Computed values

With HSE06, we obtain for La3AuN3 (P4/mmm) an average DOS within approximately ±0.2 eV of the Fermi level of 0.220 states/eV per atom.
Calculations on TaWMoP₃ (R3) with LDA yield an average DOS within approximately ±0.2 eV of the Fermi level of 0.495 states/eV per atom.
Calculations on HfPtPdCu (I4̄m2) with r2SCAN yield an average DOS within approximately ±0.2 eV of the Fermi level of 0.348 states/eV per atom and a Fermi velocity averaged over the Fermi surface of 5.796 10⁵ m/s.
With HSE06, we obtain for MgTiCuZn (F-43m) (at 20 GPa) an average DOS within approximately ±0.2 eV of the Fermi level of 0.374 states/eV per atom and a Fermi velocity averaged over the Fermi surface of 5.909 10⁵ m/s.
Calculations on In4AsSb3 (R3m) with HSE06 yield an average DOS within approximately ±0.2 eV of the Fermi level of 0.022 states/eV per atom.
Calculations on YTiCu (P4/nmm) (at the lattice parameters of YScCu) with rMS-RPBEl yield an average DOS within approximately ±0.2 eV of the Fermi level of 0.835 states/eV per atom, a near-EF spin polarization of 25.59 % and a highest spin moment of any atom of 0.343 Bohr magnetons.
With WC, we obtain for YRuZn (P-6m2) an average DOS within approximately ±0.2 eV of the Fermi level of 0.400 states/eV per atom and a Fermi velocity averaged over the Fermi surface of 5.411 10⁵ m/s.
Calculations on V₂PtGa (P4/mmm) with r2SCAN+SOC yield an average DOS within approximately ±0.2 eV of the Fermi level of 0.945 states/eV per atom and a Fermi velocity averaged over the Fermi surface of 3.232 10⁵ m/s.
Calculations on cadmium germanium nitride (R3m) (at the lattice parameters of ZnGeN₂) with vdW-DF2 yield an average DOS within approximately ±0.2 eV of the Fermi level of 0.145 states/eV per atom.
With r2SCAN, we obtain for TiPd₇ (Fm3̄m) an average DOS within approximately ±0.2 eV of the Fermi level of 1.002 states/eV per atom.
With PBEsol, we obtain for GaAlNAs (R3m) an average DOS within approximately ±0.2 eV of the Fermi level of 0.147 states/eV per atom.
With r2SCAN+SOC, we obtain for CaCu₂Sn₂ (C2/m) an average DOS within approximately ±0.2 eV of the Fermi level of 0.341 states/eV per atom.
With PBEsol, we obtain for W₂TiSiC₄ (P3m1) (under biaxial strain of +1% in the (0001) plane) an average DOS within approximately ±0.2 eV of the Fermi level of 0.462 states/eV per atom, a total energy per atom referenced to zero strain of 2.289 meV per atom and an average in-plane normal stress (+ tensile, − compressive) of 2.965 GPa.
Calculations on HfIrGa (F4̄3m) with HSE06 yield an average DOS within approximately ±0.2 eV of the Fermi level of 1.246 states/eV per atom and a Fermi velocity averaged over the Fermi surface of 3.172 10⁵ m/s.
With rev-vdW-DF2, we obtain for Hf4W (I4/m) an average DOS within approximately ±0.2 eV of the Fermi level of 1.235 states/eV per atom.
With r2SCAN, we obtain for Fe₇Al₂ (P3̄m1) (under 3 GPa pressure) an average DOS within approximately ±0.2 eV of the Fermi level of 0.492 states/eV per atom, a near-EF spin polarization of -38.57 % and a highest spin moment of any atom of 2.619 Bohr magnetons.
With optB88-vdW, we obtain for IrAgCuGa (F-43m) an average DOS within approximately ±0.2 eV of the Fermi level of 0.374 states/eV per atom and a Fermi velocity averaged over the Fermi surface of 7.383 10⁵ m/s.
With r2SCAN, we obtain for SrFeCoSi₂ (I4̄m2) (+2.25% (001) biaxial strain, out-of-plane dimension fixed) an average DOS within approximately ±0.2 eV of the Fermi level of 0.519 states/eV per atom, a total energy per atom referenced to zero strain of 14.40 meV per atom and an average in-plane normal stress (+ tensile, − compressive) of 5.914 GPa.
Calculations on Ga₄PAs₂N (Amm2) with r2SCAN yield an average DOS within approximately ±0.2 eV of the Fermi level of 0.070 states/eV per atom.
With HSE06, we obtain for HfTiCN (Pmn21) an average DOS within approximately ±0.2 eV of the Fermi level of 0.198 states/eV per atom.
With r2SCAN+D3(BJ), we obtain for ZrSn₂Se₄Te₂ (P3m1) (under biaxial strain of -0.75% in the (0001) plane) an average DOS within approximately ±0.2 eV of the Fermi level of 0.152 states/eV per atom, a total energy per atom referenced to zero strain of 0.961 meV per atom and an average in-plane normal stress (+ tensile, − compressive) of -0.802 GPa.
With PBEsol, we obtain for Nb₅Fe (P4/mmm) (under biaxial strain of -0.8% in the (001) plane) an average DOS within approximately ±0.2 eV of the Fermi level of 0.941 states/eV per atom, a near-EF spin polarization of 6.22 %, a highest spin moment of any atom of 0.936 Bohr magnetons, a total energy per atom referenced to zero strain of 1.771 meV per atom and an average in-plane normal stress (+ tensile, − compressive) of -2.357 GPa.
With HSE06, we obtain for HfW (P4/nmm) an average DOS within approximately ±0.2 eV of the Fermi level of 1.059 states/eV per atom and a Fermi velocity averaged over the Fermi surface of 3.478 10⁵ m/s.
Calculations on Zr4RuRh (P4/mmm) with LDA (VWN) yield an average DOS within approximately ±0.2 eV of the Fermi level of 0.829 states/eV per atom.